First-principles data

Within optB88-vdW//r2SCAN+rVV10, the reaction HfCpCl3 → Hf(C5H5)Cl2* + Cl* (HfCpCl3 = trichloro(cyclopentadienyl)hafnium) on clean (001) surface of C54-TiSi2 (1.57 nm² surface unit cell) (remark: not checked against measurements; other bonds change too; the slab has a lower form) is found to have a ΔE, separated reactants → adsorbed products of -3.15 eV. Within transition-state theory on optB88-vdW//r2SCAN+rVV10, the reaction HfCl4 → HfCl3* + Cl* at a full inhibitor layer of butanethiol (bound by BuSH + OH* → C4H9S* + H2O; 5.6 per nm²) on Cu2O(100) with a bridging OH density of 5.6 nm⁻², as a model of the native oxide on Cu (cell footprint 1.43 nm², gas pressure set to 10 Pa) (remark: not checked against measurements; from a constrained structure, not a true saddle; the final products' energy is unknown; with estimated vibrations) is found to have a log10(r_net / s⁻¹) per site at 150 °C, competing reactions neglected of -46.3, a log10(r_net / s⁻¹) per site at 250 °C, competing reactions neglected of -37.5 and a log10(r_net / s⁻¹) per site at 350 °C, competing reactions neglected of -31.5. Within r2SCAN molecular dynamics, one impact of a neutral 6.8 eV Xe atom on bare Pt(111) slab (target at 0 K, bombarded at 45° to the normal, line of incidence 0.94 and 1.90 Å from two Pt atoms in the top surface plane, depth zero at the highest host atom, negative on the vacuum side) (remark: one trajectory, not a mean) is found to have a kinetic energy (KE) of the bombarding particle after 1.3 fs of 6.87 eV, a kinetic energy (KE) of the bombarding particle after 24 fs of 6.90 eV, a kinetic energy (KE) of the bombarding particle after 44.4 fs of 6.93 eV, a kinetic energy (KE) of the bombarding particle after 64.8 fs of 6.82 eV, a kinetic energy (KE) of the bombarding particle after 85.7 fs of 6.02 eV and a kinetic energy (KE) of the bombarding particle after 103.9 fs of 4.84 eV. an isolated system of one neutral aluminum atom and one neutral cadmium atom (lowest-energy electronic solution found, vs. two non-interacting atoms) was studied in scalar-relativistic CCSD(T) (remark: not checked against measurements), where its pair potential V(r) at r = 1.1 Å equals 67.21 eV, its pair potential V(r) at r = 1.2 Å equals 43.90 eV, its pair potential V(r) at r = 1.3 Å equals 29.41 eV, its pair potential V(r) at r = 1.4 Å equals 20.18 eV, its pair potential V(r) at r = 1.5 Å equals 13.95 eV and its pair potential V(r) at r = 1.6 Å equals 9.688 eV. Within CCSD(T)//ωB97X-D3(BJ), the reaction Ru(CO)2(N2)(g) + e⁻ → Ru(CO)2⁻(g) + N2(g) (remark: not checked against measurements) is found to have a thermochemical onset at 0 K of -0.50 eV. The reaction Ge2H6 → GeH3* + GeH3* (opening one of the surface's Si-Ge bonds) on Si0.5Ge0.5(100)-(2×1) slab with one H adsorbed on each atom of the surface dimers (1.22 nm² surface unit cell) was studied in optB88-vdW//r2SCAN+rVV10 (remark: not checked against measurements; one random arrangement of the alloy), where its ΔE, separated reactants → adsorbed products equals 1.07 eV. Within r²SCAN, a boron-on-oxygen substitution in wurtzite ZnO (P6_3mc, no. 186) is found to have a Bader charge of the B atom in charge state +3 of 2.40 e. 2H-stacked WSe2 (P63/mmc) in which niobium substitutes for 3.12% of the tungsten atoms (impurity density 5.0×10²⁰ cm⁻³) (layered bulk crystal, periodic neutral dopants, pristine r2SCAN+rVV10 cell, no SOC) was studied in LAK on r2SCAN+rVV10 geometries (remark: the same calculation in HSE06 missed its lab check), where its calculated doping-induced band gap change between the host-like band edges equals -0.034 eV. Within scalar-relativistic r2SCAN, an isolated system of one neutral nitrogen atom and one neutral iridium atom (for the lowest-energy unrestricted determinant found) is found to have an expectation value of the S² operator with the atoms 0.5 Å apart of 2.02, an expectation value of the S² operator with the atoms 0.6 Å apart of 2.00, an expectation value of the S² operator with the atoms 0.7 Å apart of 0.00, an expectation value of the S² operator with the atoms 0.8 Å apart of 0.00, an expectation value of the S² operator with the atoms 0.9 Å apart of 0.00 and an expectation value of the S² operator with the atoms 1 Å apart of 0.00. Within LAK on r2SCAN geometries, an O atom (bonded to 2 Ga and 1 Zn; 3.76 Å from the defect) at interstitial H (charge -1; as a hydroxyl; nearest metals Zn at 2.5 Å, Zn at 2.6 Å, Zn at 2.7 Å, Ga at 2.8 Å and Ga at 2.8 Å) in amorphous multicomponent oxide with In, Ga and Zn cations in a mole ratio of 1:3:6 (remark: such values missed their lab check; a learned potential made the glass; metals trap two of the electrons, and in HSE06 such forms are almost never as stable as charge +1) is found to have a ¹⁷O quadrupolar coupling constant C_Q of 5.34 MHz. the gas-phase dissociation GaCl2(SMe)⁺ → GaCl(SMe) + Cl⁺ was studied in ωB97M-V//ωB97X-D3(BJ) (remark: not checked against measurements), where its fragmentation energy at 0 K equals 7.82 eV. MoO2F2 on H-precovered Mo(110) (10.7 H/nm²) (1.12 nm² surface supercell) was studied in rev-vdW-DF2 (remark: this method missed its lab check on clean surfaces), where its adsorption energy E_ads (negative = bound) equals -3.57 eV. Within optB88-vdW//rev-vdW-DF2, *C2H2 → *CHC + *H on the N/Ti-terminated TiN(100) facet (remark: the same calculation in rev-vdW-DF2 missed its lab check) is found to have an activation energy (E_a) relative to the adsorbed reactant state of 1.04 eV and a TS energy vs. gas-phase reactant of 0.37 eV. Within r2SCAN with a full core hole, an O atom (neighbours Ga at 1.84 Å (which has 4 O), Zn at 1.92 Å (4 O), In at 2.17 Å (6 O), In at 2.59 Å (5 O); 2.63 Å from the defect) at an O vacancy (charge 0; the missing O was bonded to 2 In and 1 Ga; nearest metals In at 1.6 Å, In at 1.8 Å, In at 2.7 Å, Ga at 2.8 Å and Ga at 3.4 Å) in amorphous multicomponent oxide with In, Ga and Zn cations in a mole ratio of 2:1:1 (broadening width 1 eV, energies corrected to reproduce the experimental peak in ZnO) (remark: such values missed their lab check; a learned potential made the glass) is found to have an onset energy of the oxygen K-edge NEXAFS spectrum at the 0.25 Mb level of 531.74 eV, a centre of gravity of the oxygen K-edge X-ray absorption spectrum over 528–548 eV of 538.62 eV, an O K-edge NEXAFS peak position (1st of 3) of 533.6 eV, an energy of the 2nd of 3 peaks in the O K-edge XANES of 535.8 eV and an E_peak (O K-edge absorption, peak 3 of 3) of 543.5 eV. Within r2SCAN on HSE06 geometries, a magnesium-on-gallium substitution in monoclinic Ga2O3 (charge +1, spin 1, on the Ga site with 6 O at a mean 2.00 Å, about C1 symmetry, nucleus: Ga with 4 O at 1.81 to 1.90 Å, 4.58 Å from the atom with the most spin) (remark: the isotropic part lacks core polarization; in a test radical the isotropic part was over 25% off the all-electron value) is found to have an A_iso(⁶⁹Ga) of -29.6 MHz and a Ga-69 dipolar hyperfine constant A_dip (A∥ = A_iso + 2A_dip) of -0.48 MHz. A suspended 0.75 nm diameter [111]-oriented nanowire of AlPt (P2_13, no. 198) (26-atom Al13Pt13 repeat unit) was studied in PBEsol on rescaled r2SCAN geometries (remark: this method missed its lab check on elements' work functions; partly reconstructed from the ideal cut), where its workfunction ϕ equals 4.51 eV. Within r2SCAN on HSE06 geometries, F on O's site next to interstitial H in alpha-Al2O3 (R-3c) (charge +1, spin 1/2, about C1 symmetry, nucleus: F with 4 Al at 1.93 to 2.20 Å and 1 H at 2.01 Å, part of the defect, 2.01 Å from the atom with the most spin) (remark: this charge is never the stable one) is found to have a site spin magnetisation (Voronoi-cell integration) of 0.031 electrons. A fluorine–vacancy defect pair (F(i)–Va(Si)) in diamond cubic Si (Cs-symmetric defect, net charge -1) was studied in r²SCAN (remark: the ground state's spin is unsure), where its F–Si bond length at the defect (64-site supercell, single k-point) equals 1.627 Å and its net spin magnetic moment equals 2 μ_B. Within PBE0-D3(BJ)//ωB97X-D3(BJ), gaseous BH2(tBu) (name: (tert-butyl)borane) is found to have an IE_v of 10.10 eV. Within TASK, V_O with added S near the a-SiO2/a-InGaZnO4 interface (model 2) (z = 0.5 Å into amorphous InGaZnO4, with z = 0 at interface 1) (remark: one site in one model; one charge is only metastable; the glass itself may hold the carrier; includes a wider rearrangement of the stack; the same calculation in HSE06 missed its lab check) is found to have an ε(+1/0) − E_VBM, a-InGaZnO4 of -0.30 eV. A Zn atom (bonded to 4 O; 3.40 Å from the defect) at an O vacancy (charge 0; the missing O was bonded to 1 In, 1 Ga and 1 Zn; nearest metals Ga at 1.6 Å, Zn at 1.8 Å, In at 2.0 Å, Zn at 3.4 Å and Ga at 3.5 Å) in amorphous multicomponent oxide with In, Ga and Zn cations in a mole ratio of 1:2:1 was studied in LAK on r2SCAN geometries (remark: such values missed their lab check; a learned potential made the glass), where its electric quadrupole interaction constant C_Q(⁶⁷Zn) equals 16.5 MHz. A Zn atom (neighbours O at 1.92, 1.95 and 2.02 Å; nearest metal In at 2.84 Å; 1.87 Å from the defect) at an O vacancy (charge +1; the missing O was bonded to 3 In and 1 Zn; nearest metals In at 1.8 Å, Zn at 1.9 Å, In at 2.5 Å, In at 2.6 Å and Ga at 3.5 Å) in InGaZnO4 in the amorphous state was studied in HSE06 on r2SCAN geometries (remark: not checked against measurements; a learned potential made the glass; the isotropic part lacks core polarization; this form is never the stable one in HSE06), where its isotropic HFCC of ⁶⁷Zn equals 115 MHz, its ⁶⁷Zn hyperfine principal value (smallest in magnitude) equals 103 MHz, its intermediate-magnitude principal component of the zinc-67 hyperfine interaction equals 109 MHz and its principal ⁶⁷Zn hyperfine coupling constant of largest magnitude equals 133 MHz. the F⁻-assisted aqueous reaction Si(OH)3-NH2 + H2O (Si–N cleavage, silicon nitride cluster model) (associative attack at 1 molar etchant, with 3 more water molecules included explicitly) was studied in r2SCAN-D4/SMD//B3LYP-D4 (remark: this method missed its lab check; the change with temperature is unreliable; a lower path may exist; ωB97M-V's Si-N barriers are far below those from measured etch rates), where its base-10 logarithm of the per-bond Eyring rate in s⁻¹ at 80 °C and an etchant concentration of 1 mol L⁻¹ equals 4.1. the gas-phase dissociative electron attachment e⁻ + acac → CH3CCHC(O)CH3⁻ + O (parent molecule: the neutral radical of the acetylacetonato ligand) was studied in PBE0-D3(BJ)//ωB97X-D3(BJ) (remark: not checked against measurements), where its thermochemical onset at 0 K equals 4.12 eV. the dissociation of adsorbed C2H6 into 2 adsorbed CH3 on Si-terminated PtSi(011) (lattice parameters b < a < c) was studied in rev-vdW-DF2 (remark: not checked against measurements), where its reaction energy with each species adsorbed separately equals -1.61 eV. Within RPBE, Ti(0001)-supported Rh2 cluster (minimum-energy configuration found, non-reacted with the surface) (remark: the same calculation in r2SCAN+rVV10 missed its lab check; the slab's magnetism may be an artefact) is found to have an energy gain per atom on clustering of isolated adatoms (positive if clustering is favourable) of -0.02 eV, a reaction energy for cluster(N) → cluster(N−1) + isolated adatom, all adsorbed of -0.04 eV, a formation energy per atom with respect to bulk metal of -1.15 eV and an E_b/n relative to isolated gas-phase atoms (positive = bound) of 6.14 eV. Within transition-state theory with Eckart tunneling on ωB97M-V//ωB97X-D3(BJ), the gas-phase reaction Ru(C2H5)Cp(CO)2 + C6H5OH → Ru(OC6H5)(C2H5)(CO)2 + CpH (second reactant: a molecular model of a phenolic hydroxyl; surface modeled: an oxidised carbon mask, or a resist) (remark: not checked against measurements; part of the path wasn't followed, so the barrier may be higher) is found to have a log10 of the per-collision reaction probability at 100 °C in the high-pressure limit of -23.9, a log10 of the per-collision reaction probability at 200 °C in the high-pressure limit of -20.3, a log10 of the per-collision reaction probability at 300 °C in the high-pressure limit of -17.9 and a log10 of the per-collision reaction probability at 400 °C in the high-pressure limit of -16.3. wurtzite Al0.75Sc0.25N in which Ca replaces 12.5% of the cations and 4.17% of the N sites are left vacant for charge compensation (no applied stress, one quasirandom Al30Sc12Ca6N46 supercell, lowest-energy route found for polarity inversion of 48 f.u., path unconstrained) was studied in r2SCAN+rVV10, where its V_TS per cation equals 23.61 Å3, its (c/a)_TS equals 1.440 and its calculated band gap E_g (at the transition state) equals 1.1 eV. Within rev-vdW-DF2, the reaction RuCp2(g) + 5 N2H4(g) → Ru(s) + 10 HCN(g) + 10 H2(g) (remark: this method missed its lab check, putting depositions too far uphill) is found to have an electronic energy of reaction of 10.66 eV, a reaction Gibbs energy at 200 °C with all gaseous species at partial pressures of 1 bar of -1.78 eV, a reaction Gibbs energy at 300 °C with all gaseous species at partial pressures of 1 bar of -3.78 eV and a reaction Gibbs energy at 400 °C with all gaseous species at partial pressures of 1 bar of -5.82 eV. Within LDA, a (001)-oriented TiO2/HfO2 superlattice in the rutile structure (2 + 1 cation planes per period, relaxed to zero stress, P42/mnm, axes of the ideal rutile cell chosen so that a ≤ b) (remark: the same calculation in PBEsol on the r2SCAN+rVV10 structure missed its lab check; the rutile cell can't hold a distortion that may lower it; functionals give different space groups) is found to have an ε_∞,aa of 6.44, an electronic dielectric constant ε_∞ along b of 6.44 and an ε^∞_cc of 7.33. Within LAK on r2SCAN geometries, an In atom (neighbours O at 2.06, 2.08, 2.19 and 2.26 Å; H at 1.81 Å; nearest metal Zn at 2.85 Å; 1.81 Å from the defect) at an O vacancy holding two H (charge +1; as two H on metals; the missing O was bonded to 1 In and 3 Zn; nearest metals Zn at 1.8 Å, Zn at 2.1 Å, In at 2.1 Å, Zn at 2.6 Å and Zn at 3.5 Å) in amorphous multicomponent oxide with In, Ga and Zn cations in a mole ratio of 1:1:2 (remark: a learned potential made the glass; the isotropic part lacks core polarization; this form is never the stable one in HSE06) is found to have an isotropic hyperfine constant A_iso of ¹¹⁵In of 278 MHz, a smallest-magnitude principal value of the ¹¹⁵In hyperfine tensor of 248 MHz, a second-strongest principal hyperfine coupling to the indium-115 nucleus of 253 MHz and a principal hyperfine parameter A_ii of ¹¹⁵In (largest in magnitude) of 333 MHz. A surface O atom (bonded to W of the adsorbate; accepting an H bond from O; 1.0 Å above the adsorbate-free surface's top heavy atom) beside the adsorbed product of the step O-H* + WF6 → O-WF5* + HF on hydroxylated monoclinic HfO2(-111) surface (2.3 terminal OH/nm², 2.3 bridging OH/nm²) (θ = 0.76 nm⁻²) was studied in HSE06 ΔSCF on r2SCAN+rVV10 geometries (remark: its lab check passed, but had no case like this; the product may have lower forms), where its O 1s core-level binding energy (CLBE, from the surface's pre-adsorption vacuum level, aligned to one measured peak) equals 536.46 eV and its ΔBE(O 1s) vs. the substrate peak equals 1.27 eV.